Simulation summary

Crystal & Space group & Case & Theory & Remark & Result \\
\hline
cubic In2O3 & - & nearest-neighbor Si_In–Ge_In pair, charge +2, C1 symmetry, atom: the defect's Si, with 4 O as neighbours & r²SCAN & - & single-atom (Einstein) wavenumber (stiffest axis, with all other atoms held) 580 cm-1; single-atom (Einstein) wavenumber (middle axis, with all other atoms held) 562 cm-1; single-atom (Einstein) wavenumber (softest axis, with all other atoms held) 536 cm-1 \\
wurtzite AlN & P63mc & O on N's site next to O on N's site, charge 0, C1 symmetry, atom: the defect's O with the shorter distance to its nearest Al, with 3 Al as neighbours & PBEsol at r²SCAN's lattice & - & single-atom (Einstein) wavenumber (stiffest axis, with all other atoms held) 609 cm-1 \\
zinc-blende SiC & - & nearest-neighbor O_C–B_Si pair, 3C polytype, charge +1, C3v symmetry, atom: the defect's O, with 3 Si as neighbours & r²SCAN & - & single-atom (Einstein) wavenumber (stiffest axis, with all other atoms held) 492 cm-1; single-atom (Einstein) wavenumber (middle axis, with all other atoms held) 489 cm-1; single-atom (Einstein) wavenumber (softest axis, with all other atoms held) 415 cm-1 \\
α-Al2O3 & R-3c, no. 167 & nearest-neighbor Cu_i–N_O pair, charge +1, C1 symmetry, atom: the defect's N, with 4 Al and 1 Cu as neighbours & r²SCAN & - & single-atom (Einstein) wavenumber (stiffest axis, with all other atoms held) 741 cm-1; single-atom (Einstein) wavenumber (middle axis, with all other atoms held) 700 cm-1; single-atom (Einstein) wavenumber (softest axis, with all other atoms held) 593 cm-1; single-atom (Einstein) wavenumber (stiffest axis, with all other atoms held, 80-site cell, one k-point) 753 cm-1 \\
molybdenite (MoS2) & P63/mmc, no. 194 & nearest-neighbor C_S–C_S pair, 2H polytype, at the measured lattice, charge -2, D3h symmetry, atom: one of the defect's two C, with 1 C and 3 Mo as neighbours & r²SCAN & - & single-atom (Einstein) wavenumber (stiffest axis, with all other atoms held) 677 cm-1; single-atom (Einstein) wavenumber (middle axis, with all other atoms held) 675 cm-1; single-atom (Einstein) wavenumber (softest axis, with all other atoms held) 573 cm-1 \\
beta-Ga2O3 & C2/m & Be on Ga's site next to Ca on Ga's site, charge 0, at a 6-fold site of Ga and a 4-fold site of Ga, C1 symmetry, atom: the defect's Be, with 4 O as neighbours & r²SCAN & - & single-atom (Einstein) wavenumber (stiffest axis, with all other atoms held) 803 cm-1; single-atom (Einstein) wavenumber (middle axis, with all other atoms held) 749 cm-1; single-atom (Einstein) wavenumber (softest axis, with all other atoms held) 461 cm-1 \\
MgO & - & nearest-neighbor N_O–B_Mg pair, charge -2, C4v symmetry, atom: the defect's B, with 1 N, 4 O and 7 Mg as neighbours & r²SCAN & - & single-atom (Einstein) wavenumber (stiffest axis, with all other atoms held) 1007 cm-1; single-atom (Einstein) wavenumber (middle axis, with all other atoms held) 475 cm-1; single-atom (Einstein) wavenumber (softest axis, with all other atoms held) 473 cm-1 \\
diamond cubic Si & Fd-3m & Au on Si's site next to interstitial Li, charge 0, C3v symmetry, atom: the defect's Li, with 9 Si and 1 Au as neighbours & HSE06 at r²SCAN's lattice & the ground state's spin is unsure & single-atom (Einstein) wavenumber (stiffest axis, with all other atoms held, 64-site cell, one k-point) 432 cm-1 \\
wurtzite ZnO & P63mc & N on O's site next to interstitial Li, charge 0, Cs symmetry, atom: the defect's N, with 4 Zn and 1 Li as neighbours & r²SCAN & - & single-atom (Einstein) wavenumber (stiffest axis, with all other atoms held) 599 cm-1; single-atom (Einstein) wavenumber (middle axis, with all other atoms held) 588 cm-1; single-atom (Einstein) wavenumber (softest axis, with all other atoms held) 568 cm-1 \\
diamond-cubic Ge & Fd-3m & Sn on Ge's site next to interstitial H, at the measured lattice, charge -1, C3v symmetry, atom: the defect's H, with 1 Ge as neighbours & r²SCAN & the cell may be too small & single-atom (Einstein) wavenumber (stiffest axis, with all other atoms held) 1419 cm-1; single-atom (Einstein) wavenumber (middle axis, with all other atoms held) 726 cm-1; single-atom (Einstein) wavenumber (softest axis, with all other atoms held) 726 cm-1 \\
zinc-blende GaAs & F-43m & C on As's site next to a vacancy of As, charge +2, Cs symmetry, atom: the defect's C, with 4 Ga as neighbours & r²SCAN & - & single-atom (Einstein) wavenumber (stiffest axis, with all other atoms held) 607 cm-1; single-atom (Einstein) wavenumber (middle axis, with all other atoms held) 557 cm-1; single-atom (Einstein) wavenumber (softest axis, with all other atoms held) 495 cm-1 \\
C & Fd-3m & F on C's site, charge -1, C3v symmetry, atom: the defect's F, with 1 C as neighbours & r²SCAN & - & single-atom (Einstein) wavenumber (stiffest axis, with all other atoms held) 821 cm-1; single-atom (Einstein) wavenumber (middle axis, with all other atoms held) 384 cm-1; single-atom (Einstein) wavenumber (softest axis, with all other atoms held) 374 cm-1 \\
wurtzite BeO & P63mc & F on O's site, charge -1, Cs symmetry, atom: the defect's F, with 3 Be as neighbours & HSE06 at r²SCAN's lattice & - & single-atom (Einstein) wavenumber (stiffest axis, with all other atoms held) 606 cm-1 \\
h-BN & P63/mmc & Al on B's site next to C on B's site, at the measured lattice, charge +1, C1 symmetry, atom: the defect's C, with 3 N as neighbours & HSE & - & single-atom (Einstein) wavenumber (stiffest axis, with all other atoms held) 1278 cm-1 \\
hexagonal La2O3 & - & nearest-neighbor H_i–H_i pair, charge 0, C2h symmetry, atom: one of the defect's two H, with 1 H and 3 La as neighbours & r²SCAN & - & single-atom (Einstein) wavenumber (stiffest axis, with all other atoms held) 3016 cm-1; single-atom (Einstein) wavenumber (middle axis, with all other atoms held) 671 cm-1; single-atom (Einstein) wavenumber (softest axis, with all other atoms held) 639 cm-1 \\
cubic Y2O3 & Ia-3 & Ge on Y's site next to interstitial O, charge +2, C1 symmetry, atom: the defect's O, with 1 O, 1 Ge and 2 Y as neighbours & r²SCAN & - & single-atom (Einstein) wavenumber (stiffest axis, with all other atoms held) 656 cm-1; single-atom (Einstein) wavenumber (middle axis, with all other atoms held) 469 cm-1; single-atom (Einstein) wavenumber (softest axis, with all other atoms held) 242 cm-1 \\
wurtzite GaN & P63mc & interstitial Li, charge +1, C3v symmetry, atom: the defect's Li, with 3 N and 6 Ga as neighbours & r²SCAN & - & single-atom (Einstein) wavenumber (stiffest axis, with all other atoms held) 588 cm-1; single-atom (Einstein) wavenumber (middle axis, with all other atoms held) 582 cm-1; single-atom (Einstein) wavenumber (softest axis, with all other atoms held) 471 cm-1 \\
monoclinic HfO2 & P21/c & Si on Hf's site next to Ti on Hf's site, charge -1, C1 symmetry, atom: the defect's Si, with 4 O and 1 Ti as neighbours & r²SCAN & - & single-atom (Einstein) wavenumber (stiffest axis, with all other atoms held) 634 cm-1; single-atom (Einstein) wavenumber (middle axis, with all other atoms held) 623 cm-1; single-atom (Einstein) wavenumber (softest axis, with all other atoms held) 504 cm-1 \\
cubic BAs & F-43m & Si on B's site next to interstitial H, charge 0, C3v symmetry, atom: the defect's H, with 1 Si as neighbours & r²SCAN & - & single-atom (Einstein) wavenumber (stiffest axis, with all other atoms held) 1891 cm-1; single-atom (Einstein) wavenumber (middle axis, with all other atoms held) 1092 cm-1; single-atom (Einstein) wavenumber (softest axis, with all other atoms held) 1091 cm-1 \\
ordered Hf0.5Zr0.5O2 & Pc, no. 7 & point defect O_i, polar orthorhombic phase, Hf and Zr in alternate (001) planes, charge -2, C1 symmetry, atom: the defect's O, with 3 Zr, 1 Hf and 5 O as neighbours & r²SCAN & - & single-atom (Einstein) wavenumber (stiffest axis, with all other atoms held) 636 cm-1; single-atom (Einstein) wavenumber (middle axis, with all other atoms held) 568 cm-1; single-atom (Einstein) wavenumber (softest axis, with all other atoms held) 418 cm-1 \\
zinc-blende GaSb & F-43m & S on Sb's site, charge +1, Td symmetry, atom: the defect's S, with 4 Ga as neighbours & r²SCAN & - & single-atom (Einstein) wavenumber (stiffest axis, with all other atoms held) 202 cm-1; single-atom (Einstein) wavenumber (middle axis, with all other atoms held) 201 cm-1; single-atom (Einstein) wavenumber (softest axis, with all other atoms held) 200 cm-1 \\